Calculated properties

Crystal; Space group; Functional; Hole mass (harmonic mean over directions) [m_e]
CdHgS₄Zn₂; P3m1; PBE+D3; 0.319